Simulation summary

LDA gives tetragonal Au2CdMg5Pt4 (space group I4/mmm, no. 139) an average volume per atom of 15.8 Å^3/atom.